Relaxed structures from a DFT study of interstitial Cu at the perfect screw dislocation in InP (F-43m)

They can include metastable forms and reference structures, such as a clean host or a free molecule. Learned potentials proposed many of the starting structures, and made any amorphous part.

The defect in the dipole's cell (CuIn288P288, net moment 1 μB), relaxed in r2SCAN:
577
Lattice="22.1075 -20.4519 2.0873 21.4886 20.4519 -2.0897 0 0 16.707" pbc="T T T"
In 31.323 10.633 -1.032
P 14.398 9.726 -0.798
P 28.902 9.824 -0.808
In 14.392 7.17 -0.707
P 26.495 6.423 -0.619
P 21.648 9.807 -0.572
In 16.804 10.595 -0.635
In 24.057 10.677 -0.621
P 16.803 13.152 -0.598
In 26.461 14.107 -0.644
P 19.25 6.377 -0.546
In 21.656 7.25 -0.53
P 24.051 13.235 -0.542
In 19.207 14.027 -0.506
In 19.278 3.825 -0.389
P 19.188 16.581 -0.338
In 21.586 17.466 -0.32
In 35.263 0.374 0.031
In 42.374 0.421 0.025
P 21.498 20.012 -0.022
In 6.024 0.499 0.107
P 26.733 -3.815 0.413
In 14.694 -3.076 0.41
P 5.92 3.038 0.416
In 29.145 -2.956 0.509
In 37.438 3.775 0.458
P 12.343 -4.05 0.736
In 31.226 0.307 0.725
P 35.035 2.883 0.65
In 8.328 3.85 0.678
In 12.282 -6.569 0.816
P 8.331 6.416 0.783
P 31.635 -7.213 0.864
In 32.559 7.192 0.89
P 10.752 9.776 1.021
P 32.547 9.76 1.015
In 10.748 7.212 1.132
P 9.836 -7.259 1.179
In 30.159 3.78 1.198
P 30.144 6.354 1.169
In 34.047 -6.41 1.269
In 13.18 10.568 1.264
In 27.694 10.695 1.303
P 34.015 -3.839 1.378
P 13.23 2.89 1.377
P 15.615 6.339 1.418
P 27.696 13.258 1.405
P 11.148 -0.615 1.519
In 18.024 7.204 1.527
In 25.279 7.279 1.469
P 18.019 9.762 1.468
P 25.279 9.837 1.453
In 20.426 10.634 1.519
In 15.593 13.987 1.489
P 4.943 -3.786 1.643
In 7.341 -2.878 1.563
P 27.741 2.971 1.593
In 15.626 3.78 1.58
P 22.871 6.406 1.563
P 20.417 13.19 1.58
In 22.823 14.065 1.566
In 36.439 -3.057 1.673
P 20.488 2.967 1.73
In 22.887 3.851 1.715
P 22.792 16.617 1.749
In 13.456 0.382 2
In 20.578 0.422 2.048
In 27.666 0.414 1.972
P 18.189 -0.469 2.105
P 36.375 -0.515 2.122
P 25.297 -0.436 2.067
In 38.773 0.391 2.141
In 2.387 0.458 2.083
P 7.239 -0.357 2.172
P 20.814 -17.482 2.404
In 23.214 -16.597 2.412
P 23.087 -3.843 2.391
In 18.274 -3.018 2.382
P 15.876 -3.898 2.524
In 25.488 -2.967 2.451
P 38.673 2.933 2.509
In 4.723 3.879 2.522
P 23.187 -14.042 2.563
In 18.341 -13.251 2.604
In 25.594 -13.173 2.644
In 20.737 -9.823 2.613
P 20.722 -7.266 2.558
In 23.128 -6.395 2.568
P 15.931 -14.118 2.711
P 18.329 -10.693 2.666
P 25.592 -10.612 2.672
P 28.005 -7.176 2.726
In 15.887 -6.454 2.663
P 30.454 -3.745 2.72
In 11.034 -3.022 2.695
In 28 -9.736 2.816
P 9.555 3.124 2.838
In 33.819 3.796 2.837
In 13.48 -9.871 2.878
P 13.483 -7.314 2.918
In 30.429 -6.324 2.91
P 33.789 6.358 2.947
In 9.485 0.589 3.089
In 31.331 10.655 3.137
P 35.3 -7.334 3.33
In 8.626 -6.336 3.311
P 11.986 6.345 3.272
In 28.922 7.242 3.298
P 28.916 9.811 3.348
P 31.358 3.201 3.379
In 11.989 3.774 3.392
P 14.389 9.75 3.397
P 8.662 -3.762 3.513
In 32.838 -3.03 3.532
In 31.176 0.686 3.505
P 26.502 6.425 3.541
In 14.397 7.19 3.481
In 16.803 10.598 3.548
In 26.459 14.097 3.523
P 19.241 6.358 3.632
In 21.648 7.238 3.645
P 21.645 9.795 3.604
In 24.054 10.667 3.554
P 16.799 13.155 3.591
P 24.05 13.225 3.632
P 37.694 -3.911 3.731
P 16.85 2.919 3.717
In 26.518 3.872 3.67
In 19.204 14.029 3.679
In 3.704 -2.949 3.778
P 24.113 3.003 3.811
In 19.257 3.801 3.793
In 40.089 -3.023 3.856
P 19.176 16.584 3.853
In 21.575 17.471 3.866
P 28.933 -0.367 4.114
In 16.887 0.382 4.132
In 24.141 0.459 4.13
P 14.45 -0.489 4.247
P 40.042 -0.475 4.161
P 3.538 -0.414 4.163
P 21.774 -0.447 4.153
In 42.422 0.422 4.184
In 5.909 0.457 4.247
P 21.485 20.016 4.182
In 35.278 0.394 4.284
P 24.431 -17.448 4.482
In 19.59 -16.641 4.519
P 19.486 -3.875 4.48
In 21.881 -2.992 4.458
In 19.514 -6.428 4.644
P 26.731 -3.786 4.589
In 14.629 -3.035 4.585
P 5.947 3.02 4.595
In 37.451 3.785 4.647
P 19.561 -14.084 4.677
P 26.806 -14.018 4.738
In 21.968 -13.208 4.659
P 21.957 -10.65 4.704
In 24.367 -9.779 4.746
P 17.111 -7.3 4.737
P 24.356 -7.22 4.676
In 29.134 -2.892 4.688
In 14.72 -13.272 4.834
In 17.12 -9.855 4.769
In 26.765 -6.345 4.779
P 32.964 -0.62 4.754
P 35.047 2.904 4.85
In 29.213 -13.167 4.926
P 14.715 -10.721 4.926
P 29.211 -10.612 4.92
P 12.189 -3.782 4.885
In 8.329 3.966 4.9
P 31.638 -7.247 5.042
In 12.227 -6.377 4.983
P 8.319 6.499 4.974
In 32.55 7.228 5.08
In 31.633 -9.806 5.154
P 10.754 9.792 5.201
P 32.548 9.79 5.191
In 10.757 7.23 5.307
P 9.831 -7.227 5.356
In 34.086 -6.563 5.414
P 30.113 6.482 5.41
P 34.144 -4.042 5.501
In 30.078 3.941 5.505
In 13.175 10.595 5.473
In 27.688 10.685 5.46
P 13.214 2.828 5.59
P 15.612 6.313 5.596
In 25.282 7.268 5.641
P 18.021 9.754 5.645
P 25.278 9.826 5.625
P 27.681 13.243 5.577
In 7.365 -2.923 5.713
P 22.873 6.406 5.736
In 18.021 7.193 5.705
In 20.43 10.63 5.695
In 15.584 13.99 5.679
In 22.834 14.067 5.741
P 4.953 -3.801 5.812
In 36.501 -3.08 5.835
P 27.696 3.049 5.79
In 15.615 3.748 5.77
P 20.427 13.188 5.755
P 20.495 2.967 5.903
In 22.895 3.853 5.887
P 22.809 16.623 5.92
In 9.46 0.553 6.04
In 27.704 0.508 6.135
P 18.181 -0.479 6.206
P 36.568 -0.541 6.236
P 25.334 -0.402 6.242
In 20.56 0.42 6.196
P 7.122 -0.416 6.3
In 38.903 0.399 6.294
In 2.385 0.457 6.303
In 13.353 0.345 6.434
In 18.26 -3.023 6.543
P 20.817 -17.485 6.579
In 23.215 -16.601 6.585
P 23.097 -3.831 6.577
In 25.495 -2.939 6.632
P 23.189 -14.046 6.739
P 20.728 -7.26 6.742
In 23.134 -6.386 6.749
P 15.866 -3.907 6.657
P 38.695 2.928 6.682
In 4.721 3.879 6.673
In 18.343 -13.244 6.785
In 25.595 -13.174 6.822
P 25.585 -10.618 6.847
In 20.741 -9.817 6.794
In 15.887 -6.461 6.823
P 15.934 -14.11 6.9
P 18.332 -10.686 6.851
P 27.986 -7.205 6.894
P 30.409 -3.803 6.858
In 13.482 -9.858 7.018
In 27.997 -9.763 6.987
P 13.475 -7.302 7.015
P 32.958 -0.625 7
P 9.544 2.988 6.968
In 33.744 3.786 7.015
In 30.403 -6.363 7.074
In 11.04 -3.129 7.127
P 33.769 6.353 7.123
In 31.323 10.653 7.323
P 11.972 6.343 7.444
In 8.606 -6.357 7.499
In 32.837 -3.144 7.469
P 31.319 3.036 7.517
In 11.942 3.777 7.544
In 28.875 7.335 7.507
P 28.892 9.876 7.542
P 35.278 -7.301 7.569
P 11.149 -0.613 7.61
P 14.401 9.725 7.566
P 8.613 -3.798 7.726
P 26.486 6.441 7.734
In 14.394 7.169 7.652
In 16.807 10.595 7.724
In 24.066 10.674 7.73
In 26.468 14.101 7.703
P 19.257 6.376 7.811
In 21.664 7.247 7.825
P 21.655 9.804 7.783
P 16.805 13.152 7.767
P 24.057 13.232 7.811
P 37.674 -3.911 7.943
In 3.722 -2.938 7.947
P 16.888 2.935 7.901
In 26.494 3.887 7.891
In 19.209 14.025 7.852
In 40.069 -3.023 8.048
P 24.095 3.008 8
In 19.284 3.824 7.97
P 19.185 16.578 8.024
In 21.583 17.463 8.037
P 28.846 -0.43 8.241
In 35.155 0.338 8.2
P 3.628 -0.399 8.347
P 21.741 -0.436 8.33
In 17.098 0.407 8.311
In 24.125 0.461 8.298
P 21.495 20.008 8.344
P 14.767 -0.531 8.401
P 40.005 -0.48 8.39
In 42.385 0.419 8.389
In 31.162 0.598 8.353
In 6.027 0.499 8.463
In 21.868 -2.982 8.633
P 24.427 -17.445 8.661
In 19.602 -16.632 8.697
P 19.468 -3.865 8.654
In 21.974 -13.208 8.834
In 19.504 -6.421 8.82
P 26.728 -3.804 8.76
In 14.697 -3.071 8.766
P 5.922 3.038 8.771
In 37.413 3.751 8.801
P 19.568 -14.08 8.853
P 26.81 -14.015 8.917
P 21.961 -10.652 8.881
In 17.107 -9.849 8.948
In 24.369 -9.782 8.925
P 17.096 -7.289 8.916
P 24.355 -7.226 8.854
In 29.136 -2.929 8.854
In 14.699 -13.256 9.012
In 26.764 -6.358 8.954
P 35.006 2.836 8.974
In 8.33 3.853 9.032
In 29.212 -13.143 9.136
P 14.69 -10.692 9.101
P 29.216 -10.589 9.11
P 12.346 -4.043 9.091
P 8.333 6.42 9.137
P 31.632 -7.217 9.217
In 12.286 -6.56 9.171
In 31.643 -9.785 9.337
In 32.557 7.24 9.259
P 10.753 9.782 9.375
P 32.554 9.8 9.373
P 9.838 -7.242 9.532
In 10.75 7.217 9.486
In 34.03 -6.371 9.598
In 30.114 3.996 9.609
P 30.11 6.524 9.563
In 13.174 10.599 9.612
P 33.992 -3.782 9.697
P 13.232 2.893 9.732
In 27.692 10.712 9.671
P 15.619 6.34 9.775
In 25.281 7.287 9.833
P 18.024 9.763 9.825
P 25.281 9.844 9.812
P 27.698 13.271 9.764
In 15.58 14.016 9.838
In 7.343 -2.878 9.916
P 11.149 -0.612 9.872
In 15.629 3.782 9.936
P 22.876 6.409 9.923
In 18.029 7.205 9.882
In 20.432 10.634 9.873
P 20.421 13.19 9.936
In 22.828 14.062 9.92
P 4.948 -3.791 9.994
In 36.431 -3.026 10.009
P 27.742 3.025 9.954
P 20.495 2.968 10.092
In 22.894 3.854 10.081
P 22.794 16.615 10.103
In 27.687 0.461 10.323
P 36.271 -0.487 10.37
P 25.317 -0.414 10.413
In 13.457 0.385 10.356
In 20.586 0.425 10.426
In 2.384 0.456 10.443
P 18.196 -0.465 10.47
P 7.241 -0.357 10.527
In 38.7 0.384 10.456
P 23.094 -3.835 10.744
In 18.279 -3.014 10.741
P 20.818 -17.484 10.759
In 23.217 -16.597 10.767
In 25.494 -2.948 10.803
P 38.66 2.926 10.85
P 23.187 -14.042 10.918
P 20.725 -7.265 10.912
In 23.131 -6.388 10.922
P 15.881 -3.891 10.879
In 4.723 3.88 10.876
In 18.333 -13.259 10.957
In 25.594 -13.173 10.998
P 18.328 -10.699 11.019
P 25.59 -10.612 11.026
In 20.736 -9.823 10.967
In 15.894 -6.446 11.018
P 30.433 -3.758 11.04
P 15.922 -14.135 11.059
P 27.999 -7.178 11.076
In 11.037 -3.017 11.05
In 13.49 -9.853 11.235
In 27.998 -9.736 11.169
In 31.269 0.639 11.207
P 9.555 3.127 11.192
In 33.791 3.784 11.162
P 13.49 -7.299 11.273
In 30.42 -6.328 11.259
P 33.791 6.352 11.288
In 9.486 0.591 11.442
In 31.334 10.668 11.503
P 31.348 3.151 11.644
P 11.986 6.351 11.625
P 35.284 -7.295 11.668
In 8.63 -6.329 11.668
In 11.99 3.779 11.745
In 28.908 7.296 11.709
P 14.386 9.766 11.741
P 28.91 9.854 11.731
In 32.783 -2.944 11.827
In 14.396 7.202 11.829
P 8.665 -3.756 11.869
P 26.501 6.44 11.911
In 16.8 10.612 11.896
In 24.056 10.67 11.914
P 16.791 13.171 11.936
In 26.46 14.098 11.885
In 26.526 3.884 12.035
P 19.243 6.36 11.987
In 21.649 7.24 12.002
P 21.648 9.797 11.96
P 24.052 13.226 11.988
In 19.199 14.038 12.027
P 37.665 -3.88 12.084
In 3.706 -2.953 12.131
P 16.852 2.921 12.072
In 19.259 3.803 12.15
In 40.068 -3.014 12.205
P 24.126 3.006 12.178
P 19.165 16.593 12.199
In 21.568 17.473 12.215
P 29.074 -0.324 12.365
P 39.984 -0.465 12.493
P 3.539 -0.418 12.518
P 21.817 -0.437 12.52
In 16.888 0.384 12.491
In 42.378 0.42 12.531
In 24.199 0.461 12.508
P 21.466 20.019 12.522
P 14.451 -0.487 12.602
In 35.183 0.373 12.593
In 5.909 0.457 12.601
P 24.431 -17.449 12.837
P 19.497 -3.87 12.836
In 21.894 -2.984 12.816
P 32.828 -0.52 12.77
In 19.579 -16.647 12.866
P 26.746 -3.772 12.935
In 14.631 -3.032 12.941
P 5.947 3.019 12.949
P 19.557 -14.088 13.03
In 21.965 -13.208 13.012
P 24.363 -7.213 13.029
In 19.52 -6.424 12.998
In 29.144 -2.846 12.998
In 37.446 3.782 12.99
P 26.808 -14.017 13.092
P 21.958 -10.649 13.058
In 17.123 -9.854 13.122
In 24.368 -9.774 13.1
P 17.117 -7.299 13.09
In 26.773 -6.333 13.131
In 14.719 -13.276 13.183
P 12.192 -3.777 13.24
P 35.053 2.898 13.161
In 29.215 -13.163 13.279
P 14.719 -10.723 13.277
P 29.215 -10.607 13.272
In 12.231 -6.37 13.34
In 8.329 3.968 13.253
P 8.319 6.501 13.327
P 31.641 -7.234 13.39
In 32.561 7.208 13.43
In 31.635 -9.793 13.507
P 32.552 9.773 13.545
P 10.754 9.8 13.554
P 9.834 -7.216 13.716
In 10.757 7.236 13.66
In 34.081 -6.5 13.755
P 34.11 -3.971 13.811
In 30.145 3.853 13.819
P 30.14 6.417 13.757
In 13.172 10.612 13.816
In 27.685 10.692 13.844
P 13.212 2.829 13.943
P 15.609 6.317 13.943
P 27.679 13.249 13.945
In 25.279 7.271 14.008
P 18.018 9.759 13.991
P 25.275 9.829 13.988
In 20.426 10.635 14.046
In 15.578 14.005 14.026
In 7.366 -2.922 14.068
P 27.736 3.05 14.143
In 15.611 3.752 14.12
P 22.871 6.407 14.095
In 18.017 7.198 14.055
P 20.423 13.193 14.103
In 22.83 14.071 14.093
P 4.954 -3.801 14.168
In 36.469 -3.029 14.195
In 22.897 3.854 14.243
P 20.497 2.967 14.258
P 22.806 16.626 14.268
In 9.46 0.553 14.393
In 20.573 0.42 14.549
In 27.881 0.512 14.451
P 18.191 -0.479 14.559
P 36.479 -0.492 14.6
P 25.464 -0.383 14.601
In 38.839 0.393 14.638
In 2.372 0.456 14.65
Cu 32.073 0.664 14.577
P 7.122 -0.416 14.653
In 13.348 0.345 14.787
P 20.805 -17.485 14.929
In 23.206 -16.605 14.936
P 23.119 -3.82 14.931
In 18.264 -3.023 14.896
P 15.869 -3.909 15.01
In 25.522 -2.926 14.985
P 38.685 2.931 15.034
In 4.717 3.878 15.025
P 23.187 -14.048 15.09
In 18.342 -13.244 15.137
In 20.743 -9.813 15.148
P 20.735 -7.254 15.096
In 23.143 -6.377 15.102
P 15.935 -14.112 15.249
In 25.593 -13.174 15.174
P 18.335 -10.685 15.204
P 25.587 -10.617 15.199
P 27.993 -7.2 15.246
In 15.888 -6.463 15.176
P 30.415 -3.784 15.2
In 28 -9.759 15.338
P 9.543 2.988 15.321
In 33.77 3.72 15.334
In 13.483 -9.866 15.37
P 13.476 -7.308 15.369
In 30.408 -6.345 15.421
In 11.039 -3.13 15.482
P 33.772 6.301 15.467
P 31.424 2.681 15.714
In 32.848 -3.164 15.844
P 11.97 6.343 15.795
P 35.272 -7.283 15.906
In 8.605 -6.356 15.859
In 11.94 3.777 15.896
In 28.905 7.269 15.855
P 11.146 -0.614 15.964
P 8.612 -3.798 16.083
P 33.062 -0.672 16.084
In 26.508 3.867 16.235
P 37.664 -3.893 16.285
In 3.719 -2.936 16.3
P 16.883 2.934 16.25
P 24.105 3.001 16.35
In 40.063 -3.014 16.399
In 24.168 0.452 16.627
P 39.988 -0.469 16.728
P 3.624 -0.397 16.693
P 21.77 -0.434 16.674
P 28.924 -0.447 16.657
In 17.093 0.406 16.657
P 14.763 -0.535 16.75
P 24.422 -17.446 17.012
In 19.592 -16.634 17.049
P 19.472 -3.865 17.006
In 21.874 -2.981 16.982
P 19.567 -14.081 17.206
In 21.972 -13.209 17.186
P 21.961 -10.653 17.234
P 24.356 -7.229 17.208
In 19.504 -6.422 17.172
P 26.809 -14.016 17.269
In 17.102 -9.855 17.3
In 24.369 -9.784 17.278
P 17.095 -7.294 17.269
In 26.766 -6.366 17.307
In 14.695 -13.275 17.363
In 29.21 -13.144 17.489
P 14.686 -10.707 17.453
P 29.215 -10.589 17.462
In 31.64 -9.781 17.691
